Relaxed structures from a DFT study of Pb substituting for Al at the Σ7 (321)[-111] symmetric tilt grain boundary in fcc Al; one Pb atom per 0.30 nm² of boundary, pulled along its normal at 0 K with the lateral lattice held, 52-site bicrystal 4.9 Å across at its narrowest with boundaries 14 Å apart

They can include metastable forms, forms that only their symmetry keeps from distorting, and reference structures, such as a clean host or a free molecule. Many lattices were held, and may come from another functional. Learned potentials proposed many of the starting structures, and made any amorphous part.

A periodic cell (50 Al and 2 Pb atoms), relaxed in r2SCAN with the lattice held, which leaves a compressive stress of 2.9 GPa along z:
52
Lattice="4.6057 4.3083 0 -2.3029 4.3083 0 0 0 28.5962" pbc="T T T"
Al 1.292 1.68 0.602
Pb -1.438 3.026 0.635
Al 1.191 4.383 0.611
Al 3.431 4.655 2.047
Al 1.091 6.177 2.583
Al 1.104 3.337 3.06
Al -1.173 4.911 3.499
Al 3.428 6.48 4.086
Al 3.432 3.698 4.632
Al 1.13 5.22 5.156
Al 1.133 2.443 5.67
Al -1.165 4.002 6.186
Al 3.433 5.541 6.712
Al 1.138 7.077 7.244
Al 1.138 4.304 7.765
Al 1.138 1.531 8.286
Al -1.158 3.068 8.818
Al 3.44 4.607 9.344
Al 1.142 6.167 9.858
Al 1.145 3.388 10.373
Al -1.158 4.909 10.899
Al 3.453 6.437 11.445
Al 3.448 3.699 12.032
Al 1.17 5.272 12.463
Al 1.182 2.43 12.948
Al -1.155 3.951 13.49
Al 1.104 4.237 14.909
Pb 3.733 5.594 14.929
Al 1.003 6.94 14.903
Al -1.138 3.964 16.344
Al 1.202 2.443 16.881
Al 1.189 5.283 17.358
Al 3.466 3.709 17.797
Al -1.135 2.139 18.384
Al -1.139 4.921 18.93
Al 1.163 3.4 19.454
Al 1.16 6.177 19.968
Al 3.459 4.618 20.484
Al -1.139 3.079 21.01
Al 1.157 1.543 21.542
Al 1.157 4.316 22.063
Al 1.157 7.089 22.584
Al 3.453 5.552 23.116
Al -1.145 4.013 23.642
Al 1.154 2.453 24.156
Al 1.15 5.232 24.672
Al 3.454 3.711 25.198
Al -1.157 2.184 25.743
Al -1.152 4.92 26.331
Al 1.126 3.348 26.761
Al 1.116 6.191 27.246
Al 3.452 4.67 27.789

A periodic cell (50 Al and 2 Pb atoms), relaxed in r2SCAN with the lattice held, which leaves a tensile stress of 0.4 GPa along z:
52
Lattice="4.6057 4.3083 0 -2.3029 4.3083 0 0 0 29.454" pbc="T T T"
Al 1.384 1.73 0.325
Al 1.23 4.413 0.543
Pb -1.426 3.032 0.922
Al 3.275 4.533 2.207
Al 0.889 6.043 2.683
Al 0.93 3.233 3.122
Al -1.345 4.813 3.717
Al 3.245 6.363 4.255
Al 3.238 3.57 4.809
Al 0.949 5.103 5.332
Al 0.944 2.347 5.859
Al -1.355 3.889 6.399
Al 3.246 5.429 6.928
Al 0.947 6.96 7.468
Al 0.946 4.193 8
Al 0.947 1.419 8.531
Al -1.351 2.959 9.078
Al 3.244 4.502 9.603
Al 0.943 6.057 10.129
Al 0.948 3.269 10.661
Al -1.364 4.795 11.213
Al 3.244 6.334 11.756
Al 3.249 3.601 12.334
Al 0.954 5.152 12.765
Al 0.938 2.324 13.294
Al -1.353 3.842 13.915
Al 0.907 6.89 15.05
Al 1.061 4.207 15.271
Pb 3.718 5.586 15.649
Al -0.984 4.084 16.934
Al 1.404 2.574 17.409
Al 1.362 5.384 17.851
Al 3.638 3.803 18.444
Al -0.952 2.254 18.982
Al -0.946 5.047 19.537
Al 1.343 3.514 20.059
Al 1.348 6.27 20.587
Al 3.648 4.728 21.126
Al -0.954 3.189 21.655
Al 1.345 1.658 22.196
Al 1.346 4.424 22.727
Al 1.345 7.199 23.258
Al 3.643 5.659 23.805
Al -0.952 4.116 24.331
Al 1.349 2.561 24.857
Al 1.343 5.349 25.388
Al 3.656 3.823 25.941
Al -0.952 2.284 26.484
Al -0.957 5.018 27.062
Al 1.337 3.466 27.492
Al 1.354 6.295 28.021
Al 3.644 4.777 28.643

A periodic cell (50 Al and 2 Pb atoms), relaxed in r2SCAN with the lattice held, which leaves a tensile stress of 2.2 GPa along z:
52
Lattice="4.6057 4.3083 0 -2.3029 4.3083 0 0 0 30.3119" pbc="T T T"
Al 1.467 1.755 0.15
Al 1.295 4.437 0.52
Pb -1.42 3.031 1.033
Al 3.187 4.477 2.37
Al 0.783 5.992 2.775
Al 0.836 3.211 3.287
Al -1.439 4.784 3.902
Al 3.134 6.326 4.423
Al 3.135 3.528 4.999
Al 0.846 5.073 5.521
Al 0.834 2.312 6.062
Al -1.464 3.853 6.613
Al 3.136 5.391 7.145
Al 0.836 6.919 7.702
Al 0.836 4.154 8.235
Al 0.837 1.379 8.777
Al -1.464 2.921 9.331
Al 3.133 4.462 9.859
Al 0.832 6.011 10.402
Al 0.833 3.223 10.946
Al -1.476 4.757 11.506
Al 3.13 6.294 12.053
Al 3.133 3.554 12.611
Al 0.836 5.095 13.088
Al 0.808 2.291 13.639
Al -1.47 3.813 14.258
Al 0.828 6.875 15.304
Al 0.999 4.193 15.677
Pb 3.716 5.598 16.187
Al -0.892 4.15 17.527
Al 1.513 2.636 17.932
Al 1.46 5.415 18.444
Al 3.735 3.843 19.058
Al -0.837 2.3 19.579
Al -0.838 5.099 20.155
Al 1.451 3.555 20.679
Al 1.463 6.315 21.219
Al 3.761 4.774 21.769
Al -0.84 3.236 22.301
Al 1.461 1.708 22.858
Al 1.462 4.473 23.393
Al 1.46 7.248 23.934
Al 3.761 5.706 24.487
Al -0.836 4.165 25.015
Al 1.465 2.616 25.559
Al 1.463 5.405 26.103
Al 3.773 3.871 26.664
Al -0.833 2.334 27.21
Al -0.837 5.075 27.768
Al 1.461 3.533 28.244
Al 1.489 6.338 28.796
Al 3.766 4.817 29.415

A periodic cell (50 Al and 2 Pb atoms), relaxed in r2SCAN with the lattice held, which leaves a tensile stress of 3.1 GPa along z:
52
Lattice="4.6057 4.3083 0 -2.3029 4.3083 0 0 0 31.1698" pbc="T T T"
Al 1.79 2.331 0.086
Al 1.704 5.075 0.4
Pb -1.208 3.463 1.013
Al 2.811 3.858 2.512
Al 0.508 5.435 2.96
Al 0.508 2.639 3.58
Al -1.781 4.202 4.063
Al 2.819 5.739 4.637
Al 2.835 2.95 5.216
Al 0.519 4.493 5.746
Al 0.523 1.718 6.301
Al 2.826 7.575 6.836
Al 2.819 4.802 7.382
Al 0.522 6.334 7.948
Al 0.519 3.56 8.482
Al 0.516 0.787 9.025
Al 2.823 6.635 9.581
Al 2.815 3.864 10.117
Al 0.513 5.413 10.672
Al 0.508 2.628 11.216
Al -1.799 4.162 11.772
Al 2.808 5.689 12.328
Al 2.796 2.941 12.887
Al 0.509 4.498 13.392
Al 0.483 1.698 13.942
Al 2.753 7.533 14.501
Al 0.51 6.298 15.67
Al 0.597 3.554 15.985
Pb 3.509 5.166 16.598
Al -0.511 4.772 18.097
Al 1.791 3.195 18.545
Al 1.791 5.991 19.165
Al 4.081 4.428 19.649
Al -0.52 2.891 20.222
Al -0.535 5.68 20.802
Al 1.78 4.137 21.332
Al 1.777 6.911 21.886
Al -0.526 1.055 22.422
Al -0.519 3.827 22.967
Al 1.778 2.295 23.534
Al 1.781 5.069 24.067
Al 1.783 7.843 24.611
Al -0.523 1.995 25.167
Al -0.515 4.766 25.702
Al 1.787 3.217 26.257
Al 1.792 6.002 26.802
Al 4.099 4.467 27.357
Al -0.508 2.941 27.914
Al -0.496 5.688 28.472
Al 1.791 4.131 28.978
Al 1.817 6.931 29.527
Al -0.452 1.096 30.086

A periodic cell (50 Al and 2 Pb atoms), relaxed in r2SCAN with the lattice held, which leaves a tensile stress of 5.1 GPa along z:
52
Lattice="4.6057 4.3083 0 -2.3029 4.3083 0 0 0 32.0277" pbc="T T T"
Al 1.73 5.06 0.398
Pb -1.198 3.459 1.06
Al 2.78 3.873 2.619
Al 0.498 5.442 3.091
Al 0.494 2.66 3.765
Al -1.806 4.211 4.204
Al 2.794 5.746 4.807
Al 2.815 2.965 5.403
Al 0.491 4.509 5.942
Al 0.493 1.728 6.502
Al 2.798 7.585 7.045
Al 2.79 4.812 7.602
Al 0.49 6.342 8.176
Al 0.487 3.567 8.721
Al 0.486 0.793 9.273
Al 2.788 6.64 9.835
Al 2.783 3.868 10.378
Al 0.478 5.411 10.951
Al 0.472 2.628 11.501
Al -1.832 4.164 12.07
Al 2.772 5.688 12.623
Al 2.759 2.935 13.186
Al 0.471 4.487 13.725
Al 0.432 1.705 14.293
Al 2.719 7.54 14.838
Al 0.48 6.3 15.965
Al 0.581 3.567 16.412
Pb 3.499 5.176 17.072
Al -0.472 4.756 18.632
Al 1.81 3.186 19.108
Al 1.815 5.969 19.779
Al 4.115 4.419 20.217
Al -0.485 2.883 20.822
Al -0.506 5.663 21.418
Al 1.818 4.12 21.956
Al 1.816 6.901 22.516
Al -0.49 1.044 23.059
Al -0.481 3.817 23.615
Al 1.819 2.287 24.19
Al 1.822 5.062 24.735
Al 1.823 7.835 25.287
Al -0.479 1.988 25.849
Al -0.474 4.761 26.392
Al 1.831 3.218 26.965
Al 1.837 6.001 27.515
Al 4.141 4.465 28.084
Al -0.463 2.94 28.637
Al -0.45 5.693 29.2
Al 1.838 4.141 29.739
Al 1.877 6.923 30.306
Al -0.41 1.089 30.852
Al 1.83 2.327 31.981

A periodic cell (50 Al and 2 Pb atoms), relaxed in r2SCAN with the lattice held, which leaves a tensile stress of 6.3 GPa along z:
52
Lattice="4.6057 4.3083 0 -2.3029 4.3083 0 0 0 32.8856" pbc="T T T"
Al 1.723 4.96 0.378
Pb -1.176 3.434 1.041
Al 2.779 3.971 2.758
Al 0.511 5.524 3.284
Al 0.508 2.751 3.958
Al -1.804 4.289 4.359
Al 2.8 5.831 4.991
Al 2.82 3.058 5.611
Al 0.487 4.6 6.151
Al 0.49 1.815 6.709
Al 2.798 7.675 7.263
Al 2.787 4.903 7.828
Al 0.483 6.429 8.403
Al 0.482 3.654 8.962
Al 0.482 0.883 9.52
Al 2.78 6.729 10.086
Al 2.777 3.956 10.633
Al 0.47 5.497 11.223
Al 0.465 2.712 11.777
Al -1.837 4.251 12.356
Al 2.768 5.775 12.906
Al 2.748 3.014 13.472
Al 0.46 4.564 14.036
Al 0.41 1.797 14.63
Al 2.718 7.639 15.152
Al 0.48 6.402 16.233
Al 0.577 3.666 16.822
Pb 3.453 5.226 17.476
Al -0.471 4.658 19.203
Al 1.796 3.105 19.731
Al 1.802 5.88 20.398
Al 4.112 4.342 20.803
Al -0.492 2.8 21.436
Al -0.511 5.572 22.055
Al 1.821 4.03 22.595
Al 1.818 6.815 23.153
Al -0.49 0.954 23.706
Al -0.48 3.726 24.272
Al 1.824 2.2 24.847
Al 1.823 4.974 25.406
Al 1.823 7.745 25.964
Al -0.475 1.899 26.529
Al -0.472 4.672 27.077
Al 1.834 3.131 27.667
Al 1.839 5.916 28.22
Al 4.141 4.376 28.799
Al -0.465 2.852 29.35
Al -0.445 5.612 29.914
Al 1.842 4.062 30.478
Al 1.891 6.828 31.074
Al -0.418 0.989 31.595
Al 1.82 2.227 32.675

A periodic cell (50 Al and 2 Pb atoms), relaxed in r2SCAN with the lattice held, which leaves a tensile stress of 5.1 GPa along z:
52
Lattice="4.6057 4.3083 0 -2.3029 4.3083 0 0 0 33.7435" pbc="T T T"
Al 2.226 4.476 0.205
Pb -0.493 2.787 0.564
Al 2.262 4.47 3.037
Al 0.038 6.027 3.76
Al 0.018 3.248 4.244
Al 0.005 0.476 4.698
Al 2.341 6.341 5.288
Al 2.326 3.577 5.909
Al 0.01 5.11 6.471
Al 0.005 2.322 7.002
Al 2.309 8.183 7.535
Al 2.301 5.413 8.115
Al 2.298 2.625 8.668
Al -0.008 4.156 9.241
Al 0.002 1.388 9.787
Al 2.29 7.233 10.342
Al 2.289 4.462 10.871
Al -0.019 6.001 11.468
Al -0.017 3.21 12.005
Al -0.016 0.445 12.591
Al 2.282 6.274 13.119
Al 2.27 3.512 13.68
Al -0.027 5.049 14.238
Al -0.086 2.299 14.822
Al 2.24 8.168 15.371
Al 2.287 2.587 16.35
Al 0.094 4.151 17.072
Pb 2.822 5.837 17.396
Al 0.054 4.155 19.916
Al 2.274 2.596 20.652
Al 2.289 5.373 21.145
Al 2.308 8.147 21.583
Al -0.03 2.283 22.176
Al -0.017 5.045 22.801
Al 2.301 3.512 23.362
Al 2.305 6.301 23.894
Al 0 0.44 24.425
Al 0.009 3.209 25.005
Al 0.012 5.998 25.558
Al 2.318 4.467 26.132
Al 2.307 7.236 26.678
Al 0.02 1.391 27.232
Al 0.021 4.162 27.761
Al 2.329 2.622 28.356
Al 2.327 5.414 28.896
Al 2.326 8.179 29.482
Al 0.028 2.348 30.012
Al 0.041 5.112 30.569
Al 2.337 3.576 31.127
Al 2.4 6.329 31.714
Al 0.072 0.458 32.264
Al 0.026 6.035 33.239

A periodic cell (50 Al and 2 Pb atoms), relaxed in r2SCAN with the lattice held, which leaves a tensile stress of 5.3 GPa along z:
52
Lattice="4.6057 4.3083 0 -2.3029 4.3083 0 0 0 34.6014" pbc="T T T"
Al 2.209 4.477 0.166
Pb -0.518 2.784 0.32
Al 2.224 4.452 3.178
Al 0.036 6.037 3.999
Al 0.035 3.27 4.544
Al -0.012 0.479 4.912
Al 2.342 6.343 5.513
Al 2.334 3.593 6.153
Al 0.006 5.127 6.72
Al 0.002 2.328 7.258
Al 2.308 8.192 7.779
Al 2.297 5.423 8.364
Al 2.295 2.634 8.92
Al -0.014 4.164 9.495
Al -0.004 1.394 10.047
Al 2.283 7.24 10.599
Al 2.282 4.467 11.125
Al -0.031 6.006 11.728
Al -0.026 3.214 12.263
Al -0.025 0.448 12.854
Al 2.268 6.273 13.371
Al 2.257 3.512 13.943
Al -0.038 5.047 14.51
Al -0.098 2.311 15.078
Al 2.226 8.174 15.63
Al 2.259 2.575 16.622
Al 0.099 4.154 17.45
Pb 2.828 5.844 17.584
Al 0.085 4.18 20.499
Al 2.27 2.593 21.325
Al 2.27 5.358 21.876
Al 2.32 8.15 22.238
Al -0.036 2.287 22.84
Al -0.029 5.035 23.48
Al 2.3 3.501 24.048
Al 2.304 6.3 24.586
Al -0.001 0.436 25.107
Al 0.01 3.206 25.69
Al 0.012 5.994 26.248
Al 2.321 4.465 26.822
Al 2.31 7.234 27.375
Al 0.024 1.389 27.926
Al 0.025 4.162 28.452
Al 2.336 2.622 29.056
Al 2.332 5.415 29.591
Al 2.332 8.182 30.181
Al 0.038 2.355 30.7
Al 0.049 5.117 31.27
Al 2.344 3.583 31.837
Al 2.406 6.319 32.408
Al 0.08 0.456 32.958
Al 0.045 6.054 33.947

A periodic cell (50 Al and 2 Pb atoms), relaxed in r2SCAN with the lattice held, which leaves a tensile stress of 4.8 GPa along z:
52
Lattice="4.6057 4.3083 0 -2.3029 4.3083 0 0 0 33.3145" pbc="T T T"
Al 2.219 4.476 0.209
Pb -0.494 2.788 0.676
Al 2.278 4.485 2.986
Al 0.036 6.026 3.652
Al 0 3.236 4.09
Al 0.013 0.478 4.609
Al 2.336 6.345 5.192
Al 2.316 3.571 5.797
Al 0.01 5.105 6.356
Al 0.005 2.326 6.883
Al 2.308 8.183 7.422
Al 2.302 5.414 7.998
Al 2.298 2.626 8.549
Al -0.006 4.158 9.12
Al 0.004 1.39 9.661
Al 2.294 7.235 10.217
Al 2.293 4.465 10.749
Al -0.013 6.006 11.337
Al -0.012 3.215 11.88
Al -0.012 0.449 12.459
Al 2.289 6.284 12.994
Al 2.276 3.52 13.551
Al -0.021 5.059 14.098
Al -0.081 2.296 14.691
Al 2.244 8.169 15.238
Al 2.3 2.6 16.219
Al 0.088 4.155 16.867
Pb 2.804 5.849 17.334
Al 0.022 4.146 19.644
Al 2.265 2.603 20.306
Al 2.301 5.393 20.748
Al 2.289 8.151 21.264
Al -0.033 2.286 21.848
Al -0.015 5.059 22.454
Al 2.292 3.526 23.012
Al 2.297 6.305 23.539
Al -0.006 0.447 24.078
Al -0.001 3.217 24.654
Al 0.004 6.005 25.205
Al 2.308 4.472 25.775
Al 2.298 7.239 26.317
Al 0.008 1.394 26.873
Al 0.009 4.164 27.405
Al 2.315 2.624 27.992
Al 2.313 5.414 28.535
Al 2.313 8.179 29.116
Al 0.013 2.346 29.65
Al 0.026 5.109 30.204
Al 2.321 3.571 30.754
Al 2.383 6.334 31.346
Al 0.057 0.461 31.895
Al 0.003 6.028 32.874

A periodic cell (50 Al and 2 Pb atoms), relaxed in r2SCAN with the lattice held, which leaves a tensile stress of 4.6 GPa along z:
52
Lattice="4.6057 4.3083 0 -2.3029 4.3083 0 0 0 33.1001" pbc="T T T"
Al 2.211 4.469 0.211
Pb -0.507 2.786 0.712
Al 2.286 4.497 2.962
Al 0.035 6.035 3.591
Al -0.005 3.242 4.027
Al 0.018 0.489 4.563
Al 2.333 6.356 5.141
Al 2.315 3.577 5.742
Al 0.012 5.112 6.297
Al 0.006 2.335 6.825
Al 2.308 8.192 7.364
Al 2.304 5.422 7.937
Al 2.3 2.634 8.488
Al -0.004 4.167 9.055
Al 0.005 1.399 9.594
Al 2.298 7.245 10.152
Al 2.296 4.475 10.683
Al -0.01 6.016 11.266
Al -0.008 3.225 11.81
Al -0.009 0.46 12.386
Al 2.293 6.295 12.925
Al 2.279 3.532 13.477
Al -0.016 5.072 14.021
Al -0.074 2.303 14.612
Al 2.247 8.175 15.158
Al 2.308 2.612 16.147
Al 0.088 4.163 16.762
Pb 2.806 5.857 17.264
Al 0.007 4.136 19.512
Al 2.26 2.598 20.139
Al 2.299 5.39 20.577
Al 2.277 8.143 21.112
Al -0.038 2.277 21.69
Al -0.02 5.056 22.291
Al 2.284 3.52 22.846
Al 2.29 6.297 23.374
Al -0.013 0.44 23.913
Al -0.008 3.21 24.486
Al -0.004 5.997 25.037
Al 2.3 4.465 25.604
Al 2.291 7.232 26.144
Al -0.002 1.386 26.701
Al 0 4.156 27.232
Al 2.306 2.616 27.815
Al 2.304 5.406 28.359
Al 2.304 8.171 28.936
Al 0.003 2.336 29.474
Al 0.016 5.099 30.026
Al 2.312 3.559 30.57
Al 2.369 6.329 31.162
Al 0.048 0.458 31.708
Al -0.012 6.019 32.697

A periodic cell (50 Al and 2 Pb atoms), relaxed in PBEsol with the lattice held, which leaves a compressive stress of 1.9 GPa along z:
52
Lattice="4.6375 4.338 0 -2.3188 4.338 0 0 0 28.7938" pbc="T T T"
Al 1.325 1.685 0.613
Pb -1.41 3.041 0.616
Al 1.227 4.41 0.612
Al 3.491 4.687 2.042
Al 1.128 6.234 2.577
Al 1.126 3.355 3.068
Al -1.154 4.94 3.5
Al -1.17 2.188 4.093
Al 3.471 3.726 4.654
Al 1.151 5.256 5.178
Al 1.154 2.456 5.7
Al -1.162 4.028 6.219
Al 3.467 5.581 6.749
Al 1.156 7.126 7.287
Al 1.155 4.335 7.812
Al 1.154 1.543 8.337
Al -1.157 3.089 8.876
Al 3.471 4.641 9.407
Al 1.156 6.214 9.924
Al 1.159 3.412 10.447
Al -1.162 4.943 10.971
Al 3.48 6.481 11.533
Al 3.465 3.73 12.126
Al 1.184 5.313 12.553
Al 1.182 2.434 13.048
Al -1.18 3.981 13.584
Al 1.09 4.264 15.008
Pb 3.727 5.632 15.018
Al 0.993 6.989 15.006
Al -1.171 3.989 16.44
Al 1.192 2.442 16.974
Al 1.194 5.319 17.464
Al 3.474 3.734 17.897
Al -1.149 2.149 18.49
Al -1.153 4.949 19.051
Al 1.168 3.418 19.574
Al 1.164 6.218 20.096
Al 3.48 4.646 20.616
Al -1.149 3.094 21.146
Al 1.162 1.548 21.684
Al 1.163 4.339 22.209
Al 1.163 7.131 22.734
Al 3.475 5.585 23.273
Al -1.154 4.033 23.803
Al 1.161 2.46 24.321
Al 1.157 5.261 24.844
Al 3.478 3.731 25.368
Al -1.164 2.192 25.929
Al -1.149 4.944 26.523
Al 1.131 3.36 26.951
Al 1.133 6.239 27.445
Al 3.496 4.691 27.98

A periodic cell (50 Al and 2 Pb atoms), relaxed in PBEsol with the lattice held, which leaves a tensile stress of 1.4 GPa along z:
52
Lattice="4.6375 4.338 0 -2.3188 4.338 0 0 0 29.6576" pbc="T T T"
Al 1.369 1.705 0.622
Pb -1.406 3.049 0.645
Al 1.272 4.436 0.631
Al 3.52 4.697 2.134
Al 1.146 6.226 2.685
Al 1.137 3.36 3.152
Al -1.141 4.944 3.646
Al -1.157 2.187 4.244
Al 3.474 3.724 4.807
Al 1.156 5.257 5.347
Al 1.158 2.466 5.878
Al -1.162 4.029 6.42
Al 3.468 5.581 6.957
Al 1.152 7.127 7.512
Al 1.15 4.338 8.048
Al 1.148 1.549 8.584
Al -1.168 3.094 9.138
Al 3.463 4.646 9.677
Al 1.143 6.21 10.217
Al 1.145 3.417 10.749
Al -1.173 4.951 11.29
Al 3.457 6.488 11.852
Al 3.441 3.734 12.451
Al 1.164 5.317 12.943
Al 1.153 2.449 13.411
Al -1.22 3.977 13.963
Al 1.032 4.241 15.463
Pb 3.71 5.629 15.459
Al 0.934 6.971 15.467
Al -1.222 3.977 16.959
Al 1.15 2.449 17.515
Al 1.162 5.317 17.983
Al 3.441 3.735 18.473
Al 3.456 6.49 19.072
Al -1.173 4.953 19.635
Al 1.146 3.42 20.175
Al 1.143 6.213 20.708
Al 3.465 4.649 21.248
Al -1.165 3.097 21.787
Al 1.152 1.553 22.341
Al 1.154 4.342 22.876
Al 1.156 7.133 23.413
Al 3.473 5.586 23.967
Al -1.156 4.035 24.507
Al 1.164 2.47 25.047
Al 1.163 5.264 25.577
Al 3.481 3.731 26.119
Al -1.149 2.194 26.682
Al -1.132 4.949 27.281
Al 1.146 3.367 27.768
Al 1.159 6.234 28.241
Al 3.531 4.706 28.795

A periodic cell (50 Al and 2 Pb atoms), relaxed in PBEsol with the lattice held, which leaves a tensile stress of 3.0 GPa along z:
52
Lattice="4.6375 4.338 0 -2.3188 4.338 0 0 0 30.5214" pbc="T T T"
Al 1.463 1.752 0.268
Al 1.324 4.466 0.537
Pb -1.386 3.051 0.972
Al 3.317 4.551 2.317
Al 0.891 6.073 2.765
Al 0.919 3.248 3.232
Al -1.359 4.836 3.868
Al 3.239 6.398 4.413
Al 3.23 3.582 4.994
Al 0.927 5.129 5.531
Al 0.913 2.35 6.075
Al -1.404 3.903 6.638
Al 3.228 5.452 7.18
Al 0.907 6.99 7.743
Al 0.908 4.205 8.29
Al 0.904 1.41 8.836
Al -1.414 2.961 9.4
Al 3.213 4.513 9.942
Al 0.893 6.076 10.49
Al 0.895 3.266 11.045
Al -1.434 4.804 11.605
Al 3.199 6.355 12.169
Al 3.199 3.6 12.764
Al 0.893 5.154 13.218
Al 0.857 2.3 13.768
Al -1.456 3.839 14.398
Al 0.848 6.92 15.537
Al 0.984 4.204 15.8
Pb 3.695 5.621 16.224
Al -1.014 4.121 17.575
Al 1.409 2.601 18.029
Al 1.386 5.43 18.481
Al 3.662 3.84 19.125
Al -0.937 2.276 19.672
Al -0.925 5.092 20.25
Al 1.378 3.546 20.789
Al 1.391 6.325 21.332
Al 3.709 4.772 21.895
Al -0.922 3.222 22.438
Al 1.399 1.685 23
Al 1.399 4.469 23.548
Al 1.403 7.264 24.094
Al 3.721 5.712 24.658
Al -0.906 4.16 25.199
Al 1.415 2.598 25.748
Al 1.413 5.409 26.303
Al 3.743 3.87 26.864
Al -0.89 2.319 27.428
Al -0.889 5.073 28.02
Al 1.417 3.52 28.475
Al 1.455 6.374 29.029
Al 3.767 4.833 29.658

A periodic cell (50 Al and 2 Pb atoms), relaxed in PBEsol with the lattice held, which leaves a tensile stress of 4.4 GPa along z:
52
Lattice="4.6375 4.338 0 -2.3188 4.338 0 0 0 31.3852" pbc="T T T"
Al 1.546 1.787 0.134
Al 1.408 4.508 0.499
Pb -1.364 3.054 1.066
Al 3.237 4.491 2.472
Al 0.802 6.013 2.846
Al 0.837 3.214 3.403
Al -1.442 4.799 4.038
Al 3.136 6.356 4.573
Al 3.138 3.536 5.178
Al 0.83 5.088 5.72
Al 0.811 2.301 6.27
Al -1.506 3.853 6.846
Al 3.125 5.401 7.392
Al 0.801 6.935 7.972
Al 0.801 4.15 8.522
Al 0.796 1.354 9.079
Al -1.524 2.905 9.651
Al 3.102 4.456 10.198
Al 0.781 6.012 10.765
Al 0.778 3.201 11.331
Al -1.55 4.743 11.896
Al 3.084 6.291 12.468
Al 3.077 3.526 13.05
Al 0.77 5.077 13.541
Al 0.722 2.24 14.119
Al -1.585 3.786 14.727
Al 0.761 6.881 15.826
Al 0.898 4.159 16.192
Pb 3.672 5.614 16.759
Al -0.93 4.177 18.166
Al 1.505 2.655 18.538
Al 1.47 5.453 19.097
Al 3.749 3.867 19.732
Al -0.828 2.31 20.265
Al -0.83 5.131 20.872
Al 1.477 3.579 21.413
Al 1.497 6.365 21.965
Al 3.813 4.813 22.538
Al -0.817 3.266 23.086
Al 1.506 1.731 23.664
Al 1.507 4.517 24.216
Al 1.512 7.312 24.773
Al 3.833 5.761 25.344
Al -0.794 4.211 25.891
Al 1.527 2.655 26.458
Al 1.53 5.466 27.024
Al 3.858 3.924 27.591
Al -0.776 2.376 28.16
Al -0.768 5.14 28.743
Al 1.538 3.589 29.234
Al 1.587 6.426 29.812
Al 3.893 4.88 30.419

A periodic cell (50 Al and 2 Pb atoms), relaxed in PBEsol with the lattice held, which leaves a tensile stress of 5.4 GPa along z:
52
Lattice="4.6375 4.338 0 -2.3188 4.338 0 0 0 32.249" pbc="T T T"
Al 1.806 2.384 0.068
Al 1.741 5.156 0.421
Pb -1.193 3.539 1.035
Al 2.91 3.873 2.551
Al 0.598 5.453 3.059
Al 0.58 2.632 3.664
Al -1.725 4.198 4.183
Al 2.907 5.747 4.776
Al 2.918 2.941 5.38
Al 0.583 4.485 5.928
Al 0.581 1.69 6.495
Al 2.899 7.583 7.065
Al 2.889 4.792 7.626
Al 0.57 6.331 8.21
Al 0.566 3.537 8.767
Al 0.561 0.743 9.328
Al 2.878 6.627 9.903
Al 2.869 3.839 10.459
Al 0.547 5.392 11.042
Al 0.538 2.587 11.604
Al -1.785 4.129 12.178
Al 2.847 5.668 12.753
Al 2.827 2.897 13.333
Al 0.531 4.461 13.872
Al 0.485 1.635 14.434
Al 2.767 7.517 15.004
Al 0.508 6.285 16.193
Al 0.573 3.512 16.545
Pb 3.506 5.13 17.161
Al -0.594 4.795 18.676
Al 1.718 3.215 19.183
Al 1.735 6.035 19.789
Al 4.04 4.469 20.308
Al -0.591 2.921 20.901
Al -0.603 5.727 21.505
Al 1.732 4.183 22.052
Al 1.734 6.978 22.62
Al 4.053 5.422 23.19
Al -0.574 3.876 23.751
Al 1.746 2.337 24.335
Al 1.749 5.131 24.892
Al 1.754 7.925 25.452
Al -0.563 2.041 26.028
Al -0.555 4.83 26.584
Al 1.768 3.276 27.167
Al 1.777 6.081 27.729
Al 4.099 4.54 28.303
Al -0.533 3.001 28.877
Al -0.513 5.772 29.457
Al 1.783 4.208 29.996
Al 1.829 7.033 30.558
Al -0.453 1.152 31.128

A periodic cell (50 Al and 2 Pb atoms), relaxed in PBEsol with the lattice held, which leaves a tensile stress of 6.7 GPa along z:
52
Lattice="4.6375 4.338 0 -2.3188 4.338 0 0 0 33.1128" pbc="T T T"
Al 1.762 5.145 0.422
Pb -1.181 3.535 1.074
Al 2.876 3.874 2.638
Al 0.579 5.451 3.166
Al 0.568 2.642 3.843
Al -1.755 4.194 4.303
Al 2.877 5.739 4.929
Al 2.898 2.942 5.561
Al 0.549 4.487 6.108
Al 0.548 1.684 6.683
Al 2.871 7.581 7.267
Al 2.856 4.788 7.841
Al 0.534 6.325 8.43
Al 0.533 3.532 9.003
Al 0.527 0.738 9.575
Al 2.841 6.621 10.159
Al 2.834 3.83 10.726
Al 0.509 5.381 11.333
Al 0.499 2.576 11.893
Al -1.819 4.119 12.486
Al 2.812 5.656 13.058
Al 2.788 2.877 13.643
Al 0.493 4.441 14.22
Al 0.436 1.631 14.793
Al 2.736 7.511 15.351
Al 0.476 6.278 16.508
Al 0.558 3.514 16.98
Pb 3.499 5.124 17.627
Al -0.559 4.794 19.192
Al 1.737 3.216 19.726
Al 1.746 6.025 20.402
Al 4.071 4.473 20.857
Al -0.562 2.926 21.486
Al -0.583 5.722 22.117
Al 1.767 4.177 22.666
Al 1.768 6.979 23.24
Al -0.555 1.083 23.825
Al -0.541 3.875 24.396
Al 1.782 2.338 24.987
Al 1.783 5.131 25.56
Al 1.789 7.925 26.135
Al -0.523 2.042 26.716
Al -0.517 4.833 27.284
Al 1.807 3.281 27.889
Al 1.818 6.085 28.449
Al 4.136 4.542 29.045
Al -0.494 3.005 29.614
Al -0.469 5.783 30.201
Al 1.825 4.219 30.778
Al 1.882 7.029 31.351
Al -0.417 1.149 31.908
Al 1.843 2.381 33.069
